Task: estimate the MACE-MPA-0 (machine-learned potential) result for Ir4Ni3Ga (I4/mmm).
Answer: incompressibility 266 GPa

Task: estimate the HSE06+D3 result for C$_{14}$H$_{20}$CuF$_{12}$N$_2$O$_2$ (P2/c).
Answer: largest atomic spin magnetic moment 0.672 μ_B